Computed values

Q: What does PBEsol give for Ti<sub>4</sub>TaAl<sub>5</sub> (space group #123)?
A: The elastic modulus C<sub>33</sub> is 187.8 GPa, the elastic modulus C<sub>44</sub> is 120.8 GPa, the VRH Poisson's ratio is 0.257, the longitudinal sound speed in the polycrystalline material is 6.572 km s⁻¹, the transverse wave speed c<sub>T</sub> in a polycrystalline solid is 3.757 km s⁻¹ and the elastic Debye temperature θ<sub>D</sub> is 494.4 K.

Task: estimate the r2SCAN result for RbHI<sub>2</sub> (space group #140).
Answer: elastic modulus C<sub>33</sub> 11.69 GPa, elastic modulus C<sub>44</sub> 4.20 GPa, VRH Poisson's ratio 0.272, longitudinal sound speed in the polycrystalline material 2.147 km s⁻¹, transverse wave speed c<sub>T</sub> in a polycrystalline solid 1.201 km s⁻¹ and elastic Debye temperature θ<sub>D</sub> 118.2 K

Q: What does PBEsol give for Rb<sub>4</sub>KF<sub>5</sub> (space group #87)?
A: The elastic modulus C<sub>33</sub> is 61.00 GPa, the elastic modulus C<sub>44</sub> is 10.94 GPa, the VRH Poisson's ratio is 0.283, the longitudinal sound speed in the polycrystalline material is 3.664 km s⁻¹, the transverse wave speed c<sub>T</sub> in a polycrystalline solid is 2.017 km s⁻¹ and the elastic Debye temperature θ<sub>D</sub> is 241.1 K.

Task: estimate the PBEsol result for Ni<sub>2</sub>Sn<sub>3</sub> (space group #194).
Answer: elastic modulus C<sub>33</sub> 181.8 GPa, elastic modulus C<sub>44</sub> 65.29 GPa, VRH Poisson's ratio 0.292, longitudinal sound speed in the polycrystalline material 4.574 km s⁻¹, transverse wave speed c<sub>T</sub> in a polycrystalline solid 2.477 km s⁻¹ and elastic Debye temperature θ<sub>D</sub> 311.6 K

Task: estimate the LDA result for Cd<sub>2</sub>Hg<sub>2</sub>SeTe<sub>3</sub> (space group #115).
Answer: elastic modulus C<sub>33</sub> 58.39 GPa, elastic modulus C<sub>44</sub> 21.11 GPa and VRH Poisson's ratio 0.361

Task: estimate the PBEsol result for Ti<sub>4</sub>C<sub>3</sub>S (space group #194).
Answer: elastic modulus C<sub>33</sub> 418.0 GPa, elastic modulus C<sub>44</sub> 186.1 GPa and VRH Poisson's ratio 0.201

Task: estimate the PBEsol result for TaSiP (space group #129).
Answer: elastic modulus C<sub>33</sub> 432.9 GPa, elastic modulus C<sub>44</sub> 79.85 GPa, VRH Poisson's ratio 0.254, longitudinal sound speed in the polycrystalline material 6.151 km s⁻¹, transverse wave speed c<sub>T</sub> in a polycrystalline solid 3.533 km s⁻¹ and elastic Debye temperature θ<sub>D</sub> 475.7 K

Q: What does HSE06 give for Co<sub>5</sub>Cu<sub>2</sub>Al<sub>7</sub> (space group #123)?
A: The elastic modulus C<sub>33</sub> is 235.6 GPa, the elastic modulus C<sub>44</sub> is 139.6 GPa and the VRH Poisson's ratio is 0.227.

Q: What does PBEsol give for MgLaPt<sub>4</sub>Al<sub>2</sub> (space group #166)?
A: The elastic modulus C<sub>33</sub> is 177.1 GPa, the elastic modulus C<sub>44</sub> is 44.58 GPa, the VRH Poisson's ratio is 0.346, the longitudinal sound speed in the polycrystalline material is 4.056 km s⁻¹, the transverse wave speed c<sub>T</sub> in a polycrystalline solid is 1.968 km s⁻¹ and the elastic Debye temperature θ<sub>D</sub> is 253.4 K.

Q: What does HSE06 give for RuSn<sub>2</sub> (space group #140)?
A: The elastic modulus C<sub>33</sub> is 237.3 GPa, the elastic modulus C<sub>44</sub> is 73.03 GPa, the VRH Poisson's ratio is 0.275, the longitudinal sound speed in the polycrystalline material is 4.978 km s⁻¹, the transverse wave speed c<sub>T</sub> in a polycrystalline solid is 2.773 km s⁻¹ and the elastic Debye temperature θ<sub>D</sub> is 342.9 K.

Task: estimate the PBEsol result for Hf<sub>2</sub>Ni<sub>4</sub>ZnGa (space group #164).
Answer: elastic modulus C<sub>33</sub> 269.7 GPa, elastic modulus C<sub>44</sub> 63.71 GPa, VRH Poisson's ratio 0.335, longitudinal sound speed in the polycrystalline material 4.864 km s⁻¹, transverse wave speed c<sub>T</sub> in a polycrystalline solid 2.422 km s⁻¹ and elastic Debye temperature θ<sub>D</sub> 336.6 K

Q: What does PBEsol give for La<sub>3</sub>ScZn<sub>4</sub> (space group #123)?
A: The elastic modulus C<sub>33</sub> is 77.18 GPa, the elastic modulus C<sub>44</sub> is 34.85 GPa, the VRH Poisson's ratio is 0.324, the longitudinal sound speed in the polycrystalline material is 3.670 km s⁻¹, the transverse wave speed c<sub>T</sub> in a polycrystalline solid is 1.874 km s⁻¹ and the elastic Debye temperature θ<sub>D</sub> is 219.6 K.

Q: What does r2SCAN give for Al<sub>2</sub>S<sub>2</sub>Se (space group #109)?
A: The elastic modulus C<sub>33</sub> is 56.18 GPa, the elastic modulus C<sub>44</sub> is 24.43 GPa, the VRH Poisson's ratio is 0.216, the longitudinal sound speed in the polycrystalline material is 4.855 km s⁻¹, the transverse wave speed c<sub>T</sub> in a polycrystalline solid is 2.920 km s⁻¹ and the elastic Debye temperature θ<sub>D</sub> is 331.2 K.

Task: estimate the rVV10 result for Mn2NiO8 (space group P-3).
Answer: elastic modulus C<sub>33</sub> 36.73 GPa, elastic modulus C<sub>44</sub> 22.30 GPa, largest local spin magnetic moment μ<sub>spin</sub> 1.299 μ_B and VRH Poisson's ratio 0.175

Task: estimate the PBEsol result for Cu<sub>2</sub>Ni<sub>3</sub>Ge<sub>2</sub> (space group #166).
Answer: elastic modulus C<sub>33</sub> 242.2 GPa, elastic modulus C<sub>44</sub> 37.48 GPa, VRH Poisson's ratio 0.368, longitudinal sound speed in the polycrystalline material 5.064 km s⁻¹, transverse wave speed c<sub>T</sub> in a polycrystalline solid 2.317 km s⁻¹ and elastic Debye temperature θ<sub>D</sub> 340.1 K

Q: What does vdW-DF2 give for Sn<sub>2</sub>PtSe<sub>6</sub> (space group #162)?
A: The elastic modulus C<sub>33</sub> is 20.73 GPa, the elastic modulus C<sub>44</sub> is 4.63 GPa and the VRH Poisson's ratio is 0.276.

Task: estimate the PBEsol result for Rh<sub>2</sub>Au<sub>3</sub>Zn<sub>4</sub> (space group #164).
Answer: elastic modulus C<sub>33</sub> 236.5 GPa, elastic modulus C<sub>44</sub> 52.76 GPa, VRH Poisson's ratio 0.359, longitudinal sound speed in the polycrystalline material 4.223 km s⁻¹, transverse wave speed c<sub>T</sub> in a polycrystalline solid 1.980 km s⁻¹ and elastic Debye temperature θ<sub>D</sub> 272.2 K

Task: estimate the PBEsol result for Ti<sub>3</sub>NbFe<sub>2</sub> (space group #123).
Answer: elastic modulus C<sub>33</sub> 247.3 GPa, elastic modulus C<sub>44</sub> 72.34 GPa, VRH Poisson's ratio 0.332, longitudinal sound speed in the polycrystalline material 6.282 km s⁻¹, transverse wave speed c<sub>T</sub> in a polycrystalline solid 3.151 km s⁻¹ and elastic Debye temperature θ<sub>D</sub> 437.1 K

Q: What does PBEsol give for Zr<sub>4</sub>AuGaN<sub>2</sub> (space group #187)?
A: The elastic modulus C<sub>33</sub> is 276.1 GPa, the elastic modulus C<sub>44</sub> is 66.79 GPa, the VRH Poisson's ratio is 0.308, the longitudinal sound speed in the polycrystalline material is 5.505 km s⁻¹, the transverse wave speed c<sub>T</sub> in a polycrystalline solid is 2.897 km s⁻¹ and the elastic Debye temperature θ<sub>D</sub> is 383.4 K.

Q: What does PBEsol give for Ta<sub>8</sub>Ni (space group #139)?
A: The elastic modulus C<sub>33</sub> is 285.6 GPa, the elastic modulus C<sub>44</sub> is 77.34 GPa, the VRH Poisson's ratio is 0.345, the longitudinal sound speed in the polycrystalline material is 4.310 km s⁻¹, the transverse wave speed c<sub>T</sub> in a polycrystalline solid is 2.097 km s⁻¹ and the elastic Debye temperature θ<sub>D</sub> is 273.4 K.

Q: What does PBEsol give for Y<sub>4</sub>SiGeS<sub>2</sub> (space group #119)?
A: The elastic modulus C<sub>33</sub> is 199.9 GPa, the elastic modulus C<sub>44</sub> is 34.26 GPa, the VRH Poisson's ratio is 0.237, the longitudinal sound speed in the polycrystalline material is 5.616 km s⁻¹, the transverse wave speed c<sub>T</sub> in a polycrystalline solid is 3.296 km s⁻¹ and the elastic Debye temperature θ<sub>D</sub> is 386.2 K.

Q: What does PBEsol give for Hf<sub>3</sub>Ti<sub>3</sub>GeSi<sub>2</sub> (space group #189)?
A: The elastic modulus C<sub>33</sub> is 207.8 GPa, the elastic modulus C<sub>44</sub> is 113.9 GPa, the VRH Poisson's ratio is 0.247, the longitudinal sound speed in the polycrystalline material is 5.580 km s⁻¹, the transverse wave speed c<sub>T</sub> in a polycrystalline solid is 3.236 km s⁻¹ and the elastic Debye temperature θ<sub>D</sub> is 416.4 K.

Task: estimate the PBEsol result for Y4Zn3Al (space group R-3m).
Answer: elastic modulus C<sub>33</sub> 141.4 GPa, elastic modulus C<sub>44</sub> 34.80 GPa and VRH Poisson's ratio 0.258

Task: estimate the PBEsol result for Y<sub>3</sub>IrAu<sub>2</sub>In<sub>3</sub> (space group #189).
Answer: elastic modulus C<sub>33</sub> 112.4 GPa, elastic modulus C<sub>44</sub> 58.07 GPa, VRH Poisson's ratio 0.324, longitudinal sound speed in the polycrystalline material 3.934 km s⁻¹, transverse wave speed c<sub>T</sub> in a polycrystalline solid 2.009 km s⁻¹ and elastic Debye temperature θ<sub>D</sub> 240.2 K

Q: What does PBEsol give for Pb2CdSTe2 (space group P-3m1)?
A: The elastic modulus C<sub>33</sub> is 70.75 GPa, the elastic modulus C<sub>44</sub> is 25.25 GPa, the VRH Poisson's ratio is 0.324, the longitudinal sound speed in the polycrystalline material is 3.216 km s⁻¹, the transverse wave speed c<sub>T</sub> in a polycrystalline solid is 1.641 km s⁻¹ and the elastic Debye temperature θ<sub>D</sub> is 179.1 K.

Task: estimate the PBEsol result for TiMo<sub>2</sub>SiC<sub>4</sub> (space group #156).
Answer: elastic modulus C<sub>33</sub> 235.4 GPa, elastic modulus C<sub>44</sub> 66.42 GPa, VRH Poisson's ratio 0.378, longitudinal sound speed in the polycrystalline material 7.253 km s⁻¹, transverse wave speed c<sub>T</sub> in a polycrystalline solid 3.216 km s⁻¹ and elastic Debye temperature θ<sub>D</sub> 470.7 K

Task: estimate the PBEsol result for VPd<sub>5</sub>Au<sub>2</sub> (space group #139).
Answer: elastic modulus C<sub>33</sub> 253.1 GPa, elastic modulus C<sub>44</sub> 85.16 GPa, VRH Poisson's ratio 0.349, longitudinal sound speed in the polycrystalline material 4.629 km s⁻¹, transverse wave speed c<sub>T</sub> in a polycrystalline solid 2.228 km s⁻¹ and elastic Debye temperature θ<sub>D</sub> 303.0 K

Q: What does PBEsol give for Ti<sub>4</sub>CSb<sub>2</sub> (space group #139)?
A: The elastic modulus C<sub>33</sub> is 283.2 GPa, the elastic modulus C<sub>44</sub> is 22.55 GPa, the VRH Poisson's ratio is 0.347, the longitudinal sound speed in the polycrystalline material is 5.337 km s⁻¹, the transverse wave speed c<sub>T</sub> in a polycrystalline solid is 2.581 km s⁻¹ and the elastic Debye temperature θ<sub>D</sub> is 337.1 K.

Q: What does r2SCAN give for Ru6RhAl7 (space group P4/mmm)?
A: The elastic modulus C<sub>33</sub> is 355.7 GPa, the elastic modulus C<sub>44</sub> is 130.0 GPa and the VRH Poisson's ratio is 0.273.

Task: estimate the PBEsol result for VB<sub>3</sub> (space group #166).
Answer: elastic modulus C<sub>33</sub> 685.2 GPa, elastic modulus C<sub>44</sub> 206.9 GPa, VRH Poisson's ratio 0.175, longitudinal sound speed in the polycrystalline material 11.42 km s⁻¹, transverse wave speed c<sub>T</sub> in a polycrystalline solid 7.165 km s⁻¹ and elastic Debye temperature θ<sub>D</sub> 1191 K

Task: estimate the HSE06 result for LaYBi (space group P4/nmm).
Answer: elastic modulus C<sub>33</sub> 126.6 GPa, elastic modulus C<sub>44</sub> 28.39 GPa, VRH Poisson's ratio 0.242, longitudinal sound speed in the polycrystalline material 3.694 km s⁻¹, transverse wave speed c<sub>T</sub> in a polycrystalline solid 2.155 km s⁻¹ and elastic Debye temperature θ<sub>D</sub> 222.9 K

Q: What does r2SCAN give for Hf3Zr3GaBi2 (space group P-62m)?
A: The elastic modulus C<sub>33</sub> is 153.0 GPa, the elastic modulus C<sub>44</sub> is 66.47 GPa, the ΔH<sub>mix</sub> relative to Hf<sub>6</sub>GaBi<sub>2</sub> (P-62m) and Zr<sub>6</sub>GaBi<sub>2</sub> (P-62m) is -46.70 meV/atom, the VRH Poisson's ratio is 0.276, the longitudinal sound speed in the polycrystalline material is 4.226 km s⁻¹ and the transverse wave speed c<sub>T</sub> in a polycrystalline solid is 2.351 km s⁻¹.